Relaxed structures from a DFT study of a C vacancy near the interface of SiO2 on the polar faces of 4H-SiC (model 3)

They can include metastable forms and reference structures, such as a clean host or a free molecule. Learned potentials proposed many of the starting structures, and made any amorphous part.

A periodic cell (C90H8O62Si119), relaxed in r2SCAN:
279
Lattice="11.0972 0 0 -0.4268 11.089 0 -0.2774 0.1456 26.3739" pbc="T T T"
C 4.143 4.478 0.602
C 3.295 7.465 0.597
C 0.059 0.032 0.737
C 8.054 0.766 0.657
C 5.048 1.502 0.688
C 1.98 2.163 0.737
C 10.156 2.991 0.709
C 7.156 3.744 0.663
C 5.527 9.62 0.68
C 1.184 5.205 0.751
C 9.323 5.948 0.779
C 6.332 6.689 0.755
C 0.355 8.154 0.785
C 8.532 8.965 0.806
C 2.433 10.389 0.832
Si 3.735 2.731 1.223
Si 9.794 1.242 1.259
Si 6.76 2.004 1.292
Si 0.752 3.478 1.324
Si 8.875 4.221 1.299
Si 5.871 4.961 1.296
Si 2.896 5.722 1.279
Si 8.053 7.186 1.328
Si 5.032 7.914 1.311
Si 4.206 10.862 1.277
Si -0.081 6.44 1.363
Si 2.048 8.639 1.375
Si 10.25 9.426 1.399
Si 7.196 10.162 1.36
Si 1.646 0.525 1.61
C 9.753 1.253 3.185
C 6.753 1.991 3.177
C 3.742 2.74 3.151
C 0.775 3.478 3.217
C 8.887 4.211 3.191
C 5.89 4.951 3.186
C 2.922 5.712 3.201
C -0.072 6.444 3.247
C 8.039 7.198 3.213
C 5.029 7.905 3.219
C 7.186 10.136 3.23
C 4.184 10.864 3.194
C 2.058 8.647 3.262
C 10.196 9.405 3.278
C 1.636 0.525 3.402
Si 6.32 0.268 3.831
Si 8.463 2.486 3.815
Si 5.462 3.223 3.793
Si 2.484 3.981 3.827
Si 10.596 4.717 3.842
Si 7.612 5.451 3.808
Si 6.744 8.407 3.847
Si 3.364 1.033 3.883
Si 0.332 1.776 3.896
Si 4.633 6.168 3.876
Si 1.636 6.926 3.877
Si 9.742 7.676 3.877
Si 3.761 9.143 3.866
Si 0.784 9.87 3.943
Si 8.897 10.632 3.863
C 6.316 0.249 5.72
C 8.458 2.49 5.715
C 5.473 3.188 5.675
C 2.491 3.988 5.733
C 10.619 4.725 5.732
C 7.651 5.449 5.685
C 6.734 8.398 5.742
C 3.347 1.041 5.777
C 0.338 1.778 5.777
C 4.673 6.133 5.83
C 1.64 6.937 5.77
C 9.726 7.677 5.774
C 3.754 9.145 5.762
C 0.769 9.893 5.819
C 8.879 10.63 5.756
Si 6.744 1.966 6.316
Si 8.922 4.224 6.322
Si 1.625 0.55 6.404
Si 9.729 1.268 6.37
Si 3.778 2.781 6.37
Si 0.787 3.503 6.379
Si 6.044 4.818 6.404
Si 2.918 5.703 6.399
Si -0.079 6.453 6.386
Si 8.004 7.163 6.368
Si 5.032 7.905 6.394
Si 2.047 8.663 6.414
Si 10.147 9.4 6.411
Si 7.167 10.119 6.364
Si 4.183 10.878 6.38
C 9.72 1.274 8.245
C 6.73 1.973 8.193
C 8.919 4.238 8.199
C 1.614 0.585 8.297
C 3.807 2.879 8.259
C 0.775 3.523 8.271
C 2.836 5.769 8.283
C -0.12 6.484 8.277
C 7.909 7.123 8.258
C 4.96 7.97 8.276
C 2.003 8.704 8.304
C 10.112 9.408 8.302
C 7.145 10.124 8.254
C 4.151 10.917 8.262
Si 7.152 3.757 8.605
Si 10.983 0.061 8.926
Si 8.014 0.769 8.85
Si 5.008 1.568 8.862
Si 2.072 2.33 8.922
Si 10.158 2.995 8.863
Si 1.151 5.255 8.923
Si 9.266 5.971 8.871
Si 3.259 7.48 8.936
Si 0.302 8.204 8.947
Si 8.395 8.881 8.921
Si 5.426 9.681 8.893
Si 2.446 10.426 8.919
Si 4.16 4.668 8.987
Si 6.127 6.685 8.96
C 7.091 3.817 10.563
C 7.98 0.793 10.719
C 4.963 1.562 10.744
C 10.12 3.012 10.74
C 10.962 0.082 10.837
C 2.024 2.313 10.829
C 4.088 4.525 10.85
C 1.141 5.266 10.823
C 9.285 6.01 10.756
C 6.278 6.762 10.807
C 3.265 7.46 10.849
C 8.426 8.921 10.833
C 5.414 9.679 10.777
C 2.432 10.429 10.814
C 0.309 8.229 10.869
Si 6.691 2.066 11.227
Si 8.831 4.273 11.258
Si 5.833 5.019 11.308
Si 1.583 0.582 11.439
Si 9.643 1.313 11.416
Si 0.709 3.538 11.413
Si 4.983 7.959 11.423
Si 7.128 10.163 11.385
Si 4.145 10.922 11.393
Si 3.73 2.802 11.484
Si 2.825 5.737 11.513
Si -0.121 6.501 11.468
Si 7.996 7.184 11.451
Si 2.018 8.725 11.503
Si 10.122 9.457 11.514
C 6.693 2.042 13.047
C 8.866 4.28 13.091
C 5.834 5.011 13.127
C 1.58 0.616 13.324
C 9.587 1.326 13.342
C 0.679 3.543 13.294
C 4.994 7.915 13.29
C 7.114 10.14 13.26
C 4.165 10.917 13.278
C -0.093 6.514 13.39
C 8.002 7.138 13.379
C 2.05 8.754 13.439
C 3.767 2.806 13.464
C 2.833 5.709 13.466
C 10.125 9.487 13.479
Si 6.302 0.376 13.751
Si 0.211 1.819 13.841
Si 8.258 2.681 13.832
Si 3.334 1.051 13.93
Si 5.627 3.325 13.886
Si 10.474 4.783 13.872
Si 7.513 5.288 13.88
Si 4.611 6.165 13.877
Si 6.713 8.384 13.855
Si 9.689 7.712 14.028
Si 3.823 9.198 13.978
Si 8.751 10.69 13.996
Si 2.357 3.941 14.055
Si 1.619 7.03 14.054
Si 0.775 10.023 14.073
C 7.152 3.741 15.098
O 6.436 0.619 15.367
O 0.061 1.878 15.455
O 10.157 4.84 15.504
O 4.854 5.962 15.486
H 9.684 7.686 15.512
O 6.675 8.294 15.482
O 3.391 0.861 15.553
O 4.189 9.186 15.611
O 8.43 10.71 15.631
O 2.012 3.655 15.686
O 1.745 7.243 15.69
O 0.975 10.269 15.721
H 7.167 3.724 16.183
Si 7.081 11.149 16.443
Si 0.975 2.661 16.527
Si 5.515 8.786 16.502
Si 2.364 0.185 16.605
Si 10.474 4.899 17.09
Si 4.696 6.074 17.082
Si 1.841 6.767 17.234
O 1.669 1.465 17.349
O 6.257 10.007 17.272
O 7.891 1.24 17.459
O -0.046 3.443 17.508
O 0.564 5.878 17.481
O 3.157 5.882 17.48
O 5.178 7.569 17.515
O 5.503 4.898 17.819
O 2.688 10.539 17.819
O 9.294 5.514 18.02
O 1.814 7.846 18.439
Si 7.598 1.688 18.962
O 7.035 3.201 19.021
Si 5.716 4.116 19.216
O 10.498 7.643 19.447
Si 2.573 10.53 19.434
Si 9.613 6.265 19.451
O 4.461 3.175 19.621
O 6.529 0.695 19.686
Si 0.901 8.213 19.741
O 8.996 1.615 19.778
O 3.834 9.618 19.91
O 1.155 9.823 19.862
O 8.167 6.666 20.03
O 3.065 0.937 20.071
O 10.414 5.151 20.337
O 5.964 5.218 20.371
O 5.875 7.873 20.516
Si 3.849 2.183 20.761
Si 6.761 6.554 20.807
Si 4.774 8.94 21.04
O 1.35 7.61 21.189
Si 6.283 0.608 21.3
Si 9.064 1.678 21.387
O 5.034 1.556 21.674
O 5.579 10.166 21.75
O 2.921 3.05 21.752
O 9.44 3.168 21.841
Si 10.362 4.488 21.81
O 10.134 0.633 21.988
O 7.613 1.229 21.983
O 2.817 5.699 22.098
O 3.806 8.143 22.05
Si 2.473 7.272 22.309
O 0.703 4.162 22.445
O 7.096 6.397 22.388
Si 2.306 4.257 22.627
O 9.636 5.565 22.748
O 8.758 9.613 23.248
Si 8.258 5.989 23.427
Si 9.518 11.036 23.433
O 2.027 7.582 23.875
O -0.109 11.002 24.103
O 2.717 4.182 24.209
O 8.682 7.258 24.316
O 9.045 0.813 24.45
Si 8.078 8.724 24.419
O 7.785 4.887 24.482
O 6.471 8.6 24.524
O 5.292 4.114 24.602
O 7.153 2.407 24.655
O 3.977 9.093 24.691
O 5.973 11.082 24.666
O 4.097 6.392 24.758
Si 3.933 4.808 25.107
Si 3.185 7.714 25.06
Si 7.611 0.97 25.181
Si 6.773 3.857 25.186
Si 5.403 9.652 25.197
Si 0.842 0.367 25.554
O 1.386 1.941 25.691
O 8.568 9.426 25.782
O 1.764 10.521 25.78
H 4.772 1.626 25.963
H 9.919 3.155 25.985
H 0.868 5.354 26.025
H 6.063 6.84 26.033
H 9.089 6.115 26.064
H 0.08 8.313 26.061

A periodic cell (C90H8O62Si119, charge +1, net moment 1 μB), relaxed in r2SCAN:
279
Lattice="11.0972 0 0 -0.4268 11.089 0 -0.2774 0.1456 26.3739" pbc="T T T"
C 4.114 4.491 0.594
C 3.264 7.48 0.581
C 0.027 0.047 0.738
C 8.023 0.781 0.663
C 5.02 1.519 0.687
C 1.946 2.179 0.738
C 10.115 3.009 0.725
C 7.126 3.759 0.669
C 1.143 5.217 0.734
C 5.5 9.639 0.669
C 9.285 5.962 0.79
C 6.303 6.703 0.755
C 0.323 8.169 0.782
C 8.498 8.976 0.818
C 2.406 10.406 0.833
Si 3.704 2.746 1.213
Si 2.856 5.735 1.248
Si 9.761 1.257 1.261
Si 6.73 2.02 1.291
Si 0.714 3.493 1.32
Si 8.834 4.239 1.315
Si 5.839 4.975 1.286
Si 8.018 7.197 1.339
Si 5.002 7.936 1.287
Si 4.18 10.877 1.268
Si -0.115 6.452 1.353
Si 2.02 8.653 1.361
Si 10.219 9.441 1.394
Si 7.163 10.179 1.359
Si 1.613 0.538 1.606
C 9.719 1.27 3.193
C 6.719 2.014 3.188
C 3.708 2.751 3.15
C 0.734 3.493 3.219
C 8.839 4.235 3.221
C 5.845 4.97 3.187
C 2.874 5.723 3.17
C -0.107 6.454 3.242
C 8.004 7.205 3.236
C 5.002 7.932 3.194
C 7.157 10.156 3.236
C 4.162 10.879 3.191
C 2.032 8.66 3.253
C 10.167 9.418 3.276
C 1.602 0.536 3.399
Si 6.293 0.291 3.837
Si 8.431 2.502 3.826
Si 5.422 3.24 3.787
Si 2.445 3.993 3.81
Si 10.555 4.733 3.849
Si 7.553 5.465 3.836
Si 4.572 6.207 3.81
Si 6.715 8.428 3.842
Si 3.333 1.035 3.868
Si 0.301 1.787 3.893
Si 1.599 6.94 3.856
Si 9.717 7.69 3.871
Si 3.736 9.16 3.852
Si 0.758 9.879 3.933
Si 8.872 10.647 3.863
C 6.298 0.291 5.739
C 8.429 2.51 5.731
C 5.42 3.222 5.7
C 2.451 3.992 5.721
C 10.56 4.739 5.748
C 4.569 6.21 5.732
C 6.718 8.424 5.743
C 3.318 1.025 5.758
C 0.314 1.782 5.778
C 7.537 5.461 5.779
C 1.601 6.947 5.753
C 9.71 7.687 5.766
C 3.742 9.159 5.756
C 0.756 9.891 5.811
C 8.865 10.643 5.761
Si 6.721 2.017 6.337
Si 3.716 2.748 6.346
Si 5.796 4.936 6.298
Si 1.602 0.543 6.396
Si 9.709 1.281 6.377
Si 0.746 3.508 6.375
Si 8.858 4.237 6.351
Si 2.865 5.715 6.357
Si -0.101 6.463 6.381
Si 8.001 7.204 6.371
Si 5.02 7.927 6.37
Si 2.04 8.663 6.404
Si 10.14 9.411 6.408
Si 7.155 10.149 6.366
Si 4.17 10.883 6.375
C 6.704 2.076 8.223
C 3.713 2.736 8.228
C 8.882 4.273 8.232
C 2.879 5.729 8.246
C 1.603 0.548 8.293
C 9.714 1.288 8.256
C 0.759 3.515 8.268
C -0.076 6.482 8.275
C 8.054 7.233 8.253
C 5.037 7.884 8.262
C 2.051 8.671 8.296
C 10.157 9.428 8.302
C 7.159 10.157 8.258
C 4.173 10.879 8.259
Si 4.083 4.445 8.831
Si 10.992 0.061 8.933
Si 8.011 0.806 8.868
Si 5.003 1.53 8.87
Si 2.023 2.271 8.919
Si 10.15 3.003 8.881
Si 7.2 3.797 8.858
Si 1.176 5.237 8.916
Si 9.325 6 8.89
Si 6.403 6.748 8.933
Si 3.319 7.433 8.927
Si 0.342 8.203 8.95
Si 8.463 8.945 8.932
Si 5.46 9.648 8.892
Si 2.462 10.401 8.917
C 8.004 0.783 10.735
C 4.997 1.538 10.747
C 7.161 3.775 10.698
C 4.17 4.499 10.729
C -0.111 0.076 10.844
C 2.048 2.297 10.822
C 10.15 3.003 10.755
C 1.184 5.248 10.81
C 9.329 5.998 10.772
C 6.338 6.735 10.781
C 3.309 7.44 10.83
C 8.465 8.92 10.841
C 5.449 9.655 10.771
C 2.459 10.414 10.81
C 0.344 8.219 10.869
Si 6.718 2.026 11.286
Si 8.893 4.265 11.319
Si 5.879 5.002 11.314
Si 1.61 0.567 11.446
Si 9.67 1.303 11.437
Si 0.744 3.524 11.419
Si 5.025 7.935 11.41
Si 7.159 10.148 11.399
Si 4.174 10.896 11.396
Si 3.768 2.783 11.456
Si 2.882 5.714 11.465
Si -0.073 6.49 11.477
Si 8.048 7.177 11.466
Si 2.056 8.708 11.498
Si 10.159 9.45 11.529
C 6.717 2.014 13.091
C 8.905 4.269 13.133
C 5.855 5 13.123
C 1.611 0.603 13.324
C 0.711 3.531 13.293
C 5.032 7.895 13.276
C 7.144 10.124 13.269
C 4.196 10.898 13.274
C 9.616 1.313 13.359
C 3.796 2.798 13.433
C 2.875 5.686 13.421
C -0.054 6.499 13.395
C 8.037 7.125 13.383
C 2.088 8.737 13.427
C 10.161 9.475 13.489
Si 6.327 0.348 13.78
Si 3.365 1.039 13.918
Si 0.244 1.809 13.853
Si 8.285 2.668 13.866
Si 5.649 3.314 13.894
Si 10.514 4.77 13.896
Si 7.538 5.279 13.891
Si 4.635 6.152 13.874
Si 6.744 8.367 13.862
Si 2.393 3.928 14.039
Si 1.664 7.01 14.038
Si 9.728 7.699 14.037
Si 3.858 9.178 13.974
Si 8.782 10.675 14.013
Si 0.815 10.008 14.078
C 7.162 3.742 15.111
O 6.452 0.575 15.392
O 3.434 0.866 15.539
O 0.1 1.885 15.463
O 10.188 4.819 15.518
O 4.851 5.943 15.481
H 9.72 7.667 15.519
O 6.7 8.262 15.484
O 4.227 9.168 15.601
O 8.456 10.688 15.642
O 2.062 3.652 15.669
O 1.821 7.215 15.667
O 1.029 10.261 15.718
H 7.168 3.737 16.197
Si 1.029 2.666 16.529
Si 5.542 8.758 16.509
Si 7.108 11.117 16.466
Si 2.417 0.184 16.602
Si 10.506 4.894 17.105
Si 4.704 6.046 17.083
Si 1.873 6.766 17.227
O 1.723 1.464 17.34
O 6.293 9.966 17.287
O 7.911 1.217 17.469
O 0.027 3.455 17.521
O 0.566 5.918 17.451
O 3.169 5.855 17.491
O 5.189 7.541 17.511
O 5.519 4.869 17.802
O 2.743 10.54 17.811
O 9.318 5.49 18.032
O 1.843 7.855 18.418
Si 7.608 1.674 18.97
O 7.045 3.187 19.017
Si 5.73 4.106 19.213
O 10.517 7.644 19.42
Si 2.594 10.532 19.428
Si 9.629 6.269 19.453
O 4.472 3.174 19.624
O 6.537 0.682 19.692
Si 0.917 8.221 19.715
O 9.005 1.611 19.785
O 1.165 9.832 19.826
O 3.842 9.613 19.92
O 8.182 6.678 20.023
O 3.076 0.938 20.063
O 5.981 5.221 20.352
O 10.428 5.169 20.354
O 5.887 7.875 20.514
Si 3.855 2.181 20.761
Si 6.775 6.556 20.798
Si 4.784 8.935 21.047
O 1.365 7.624 21.164
Si 6.285 0.602 21.305
Si 9.059 1.69 21.393
O 5.036 1.551 21.676
O 2.925 3.048 21.752
O 9.417 3.187 21.839
Si 10.361 4.492 21.82
O 5.584 10.162 21.762
O 10.13 0.652 22.003
O 7.611 1.231 21.99
O 2.799 5.696 22.091
O 3.82 8.127 22.054
Si 2.472 7.273 22.292
O 0.697 4.138 22.447
O 7.107 6.39 22.38
Si 2.298 4.251 22.619
O 9.65 5.569 22.773
O 8.73 9.628 23.255
Si 8.261 5.995 23.429
Si 9.497 11.046 23.437
O 2.011 7.59 23.855
O -0.131 10.999 24.109
O 2.706 4.185 24.205
O 8.666 7.27 24.321
Si 8.053 8.731 24.42
O 9.032 0.822 24.466
O 7.782 4.9 24.494
O 6.445 8.607 24.524
O 5.282 4.135 24.602
O 7.137 2.422 24.661
O 3.951 9.113 24.684
O 5.956 11.097 24.661
O 4.08 6.407 24.757
Si 3.162 7.73 25.039
Si 3.916 4.822 25.095
Si 7.591 0.983 25.179
Si 6.761 3.874 25.183
Si 5.38 9.669 25.182
Si 0.814 0.384 25.551
O 1.349 1.96 25.694
O 8.533 9.429 25.793
O 1.74 10.543 25.783
H 4.751 1.644 25.961
H 9.864 3.184 26
H 0.813 5.357 26.008
H 6.049 6.852 26.033
H 9.036 6.124 26.074
H 0.046 8.326 26.057

A periodic cell (C90H8O62Si119, charge +1, net moment 1 μB), relaxed in r2SCAN:
279
Lattice="11.0972 0 0 -0.4268 11.089 0 -0.2774 0.1456 26.3739" pbc="T T T"
C 4.136 4.489 0.597
C 3.286 7.476 0.589
C 0.051 0.044 0.737
C 8.045 0.779 0.658
C 5.041 1.516 0.687
C 1.972 2.175 0.738
C 10.145 3.003 0.712
C 7.148 3.756 0.663
C 1.172 5.215 0.742
C 5.519 9.634 0.674
C 9.313 5.96 0.78
C 6.324 6.701 0.751
C 0.346 8.166 0.782
C 8.523 8.976 0.806
C 2.426 10.401 0.832
Si 3.727 2.743 1.216
Si 9.785 1.254 1.255
Si 6.752 2.017 1.288
Si 0.741 3.489 1.319
Si 8.864 4.233 1.296
Si 5.863 4.972 1.284
Si 2.885 5.733 1.261
Si 8.043 7.198 1.323
Si 5.023 7.929 1.295
Si 4.199 10.874 1.269
Si -0.09 6.45 1.355
Si 2.041 8.65 1.365
Si 10.241 9.439 1.391
Si 7.186 10.175 1.354
Si 1.636 0.536 1.607
C 9.743 1.266 3.187
C 6.742 2.008 3.183
C 3.734 2.751 3.154
C 0.763 3.489 3.217
C 8.874 4.225 3.197
C 5.878 4.966 3.184
C 2.906 5.721 3.187
C -0.082 6.453 3.244
C 8.03 7.21 3.215
C 5.022 7.923 3.205
C 7.178 10.151 3.23
C 4.178 10.877 3.192
C 2.051 8.658 3.257
C 10.189 9.417 3.275
C 1.627 0.535 3.402
Si 6.312 0.283 3.83
Si 8.454 2.498 3.814
Si 5.451 3.239 3.788
Si 2.472 3.991 3.817
Si 10.584 4.728 3.841
Si 7.6 5.466 3.801
Si 4.611 6.192 3.835
Si 6.737 8.422 3.836
Si 3.356 1.04 3.875
Si 0.324 1.785 3.892
Si 1.626 6.937 3.865
Si 9.739 7.689 3.867
Si 3.753 9.157 3.854
Si 0.778 9.879 3.936
Si 8.891 10.644 3.858
C 6.31 0.274 5.727
C 8.449 2.503 5.72
C 5.458 3.221 5.699
C 2.477 3.994 5.729
C 10.598 4.733 5.739
C 7.625 5.468 5.704
C 6.731 8.415 5.737
C 3.34 1.043 5.771
C 0.331 1.783 5.777
C 4.635 6.172 5.785
C 1.631 6.943 5.764
C 9.727 7.688 5.768
C 3.75 9.158 5.756
C 0.768 9.897 5.815
C 8.876 10.64 5.756
Si 6.739 1.993 6.322
Si 8.899 4.232 6.328
Si 5.962 4.907 6.306
Si 1.618 0.551 6.399
Si 9.723 1.276 6.37
Si 3.754 2.775 6.361
Si 0.771 3.508 6.375
Si 2.901 5.708 6.378
Si -0.084 6.459 6.381
Si 8.013 7.192 6.354
Si 5.029 7.925 6.37
Si 2.047 8.666 6.408
Si 10.148 9.41 6.405
Si 7.165 10.138 6.359
Si 4.179 10.885 6.375
C 9.716 1.28 8.249
C 6.713 2.006 8.205
C 8.892 4.254 8.211
C 7.968 7.166 8.247
C 1.609 0.568 8.296
C 3.767 2.82 8.252
C 0.765 3.52 8.271
C 2.863 5.747 8.271
C -0.102 6.482 8.275
C 4.985 7.939 8.261
C 2.023 8.687 8.3
C 10.13 9.415 8.3
C 7.149 10.137 8.253
C 4.156 10.9 8.261
Si 7.181 3.736 8.736
Si 10.985 0.06 8.931
Si 8.014 0.779 8.859
Si 5 1.545 8.873
Si 2.042 2.299 8.927
Si 10.151 2.996 8.873
Si 1.157 5.245 8.924
Si 9.292 5.981 8.881
Si 6.256 6.771 8.933
Si 3.28 7.459 8.937
Si 8.425 8.913 8.926
Si 5.438 9.675 8.893
Si 2.45 10.412 8.921
Si 4.075 4.54 8.973
Si 0.318 8.202 8.95
C 7.117 3.792 10.622
C 7.986 0.784 10.726
C 10.128 3.004 10.746
C 10.967 0.075 10.84
C 4.972 1.547 10.751
C 2.028 2.301 10.83
C 4.106 4.504 10.826
C 1.155 5.255 10.82
C 9.301 6 10.762
C 6.295 6.736 10.774
C 3.278 7.446 10.843
C 8.437 8.914 10.834
C 5.425 9.663 10.773
C 2.439 10.418 10.814
C 0.319 8.221 10.87
Si 6.698 2.039 11.26
Si 8.857 4.266 11.289
Si 5.847 5.001 11.314
Si 1.589 0.569 11.448
Si 9.65 1.304 11.429
Si 0.719 3.528 11.422
Si 4.992 7.943 11.416
Si 7.137 10.152 11.394
Si 4.152 10.905 11.4
Si 3.737 2.78 11.493
Si 2.837 5.726 11.511
Si -0.105 6.494 11.476
Si 8.016 7.174 11.455
Si 2.028 8.714 11.506
Si 10.133 9.45 11.524
C 6.7 2.025 13.069
C 8.879 4.271 13.111
C 5.84 5.002 13.124
C 1.588 0.605 13.327
C 9.595 1.316 13.35
C 0.688 3.534 13.297
C 5.009 7.9 13.279
C 7.123 10.129 13.263
C 4.174 10.903 13.279
C -0.082 6.504 13.394
C 8.01 7.127 13.374
C 2.062 8.742 13.436
C 3.774 2.795 13.461
C 2.845 5.696 13.457
C 10.136 9.477 13.483
Si 6.309 0.359 13.768
Si 3.342 1.038 13.934
Si 0.22 1.81 13.851
Si 8.266 2.671 13.85
Si 5.633 3.316 13.894
Si 10.487 4.773 13.889
Si 7.52 5.279 13.886
Si 4.618 6.155 13.88
Si 6.722 8.373 13.858
Si 9.699 7.702 14.032
Si 3.835 9.183 13.979
Si 8.76 10.679 14.006
Si 2.366 3.929 14.059
Si 1.632 7.019 14.056
Si 0.787 10.011 14.081
C 7.152 3.739 15.105
O 6.442 0.598 15.379
O 0.069 1.875 15.46
O 10.164 4.829 15.513
O 4.857 5.949 15.484
H 9.684 7.671 15.513
O 6.684 8.274 15.481
O 3.404 0.852 15.553
O 4.207 9.169 15.605
O 8.438 10.696 15.636
O 2.024 3.646 15.684
O 1.765 7.232 15.685
O 0.991 10.259 15.722
H 7.162 3.728 16.19
Si 0.987 2.655 16.535
Si 5.527 8.768 16.508
Si 7.091 11.133 16.457
Si 2.38 0.176 16.612
Si 10.481 4.893 17.102
Si 4.7 6.057 17.085
Si 1.85 6.763 17.237
O 1.683 1.456 17.348
O 6.272 9.984 17.277
O 7.899 1.229 17.463
O -0.03 3.439 17.515
O 0.567 5.881 17.47
O 3.161 5.868 17.478
O 5.184 7.552 17.514
O 5.509 4.879 17.811
O 2.708 10.532 17.819
O 9.299 5.507 18.025
O 1.823 7.844 18.435
Si 7.603 1.681 18.968
O 7.04 3.193 19.019
Si 5.721 4.108 19.217
O 10.503 7.644 19.434
Si 2.58 10.528 19.437
Si 9.616 6.267 19.454
O 4.465 3.17 19.622
O 6.535 0.687 19.69
Si 0.903 8.215 19.734
O 9.002 1.615 19.781
O 1.157 9.825 19.849
O 3.837 9.613 19.916
O 8.171 6.67 20.031
O 3.069 0.935 20.069
O 10.42 5.158 20.342
O 5.968 5.218 20.363
O 5.877 7.871 20.519
Si 3.852 2.18 20.763
Si 6.764 6.552 20.806
Si 4.776 8.937 21.046
O 1.35 7.616 21.183
Si 6.285 0.603 21.303
Si 9.062 1.687 21.39
O 5.037 1.553 21.676
O 2.925 3.049 21.754
O 9.424 3.181 21.841
Si 10.362 4.491 21.813
O 5.58 10.163 21.758
O 10.138 0.65 21.994
O 7.615 1.226 21.987
O 2.806 5.699 22.097
O 3.808 8.137 22.055
Si 2.469 7.273 22.302
O 0.7 4.148 22.445
O 7.099 6.391 22.388
Si 2.302 4.253 22.622
O 9.647 5.573 22.756
O 8.751 9.626 23.249
Si 8.264 5.995 23.426
Si 9.514 11.046 23.432
O 2.019 7.587 23.869
O -0.114 11.005 24.105
O 2.714 4.186 24.208
O 8.677 7.268 24.317
Si 8.072 8.732 24.415
O 9.046 0.821 24.459
O 7.795 4.896 24.49
O 6.465 8.608 24.525
O 5.293 4.13 24.6
O 7.149 2.418 24.656
O 3.968 9.107 24.688
O 5.969 11.094 24.663
O 4.093 6.404 24.759
Si 3.177 7.725 25.046
Si 3.929 4.819 25.096
Si 7.607 0.981 25.175
Si 6.773 3.87 25.179
Si 5.396 9.665 25.186
Si 0.836 0.38 25.549
O 1.378 1.954 25.694
O 8.559 9.434 25.784
O 1.758 10.534 25.782
H 4.768 1.641 25.961
H 9.905 3.171 25.987
H 0.85 5.36 26.016
H 6.06 6.851 26.03
H 9.074 6.125 26.064
H 0.071 8.324 26.058
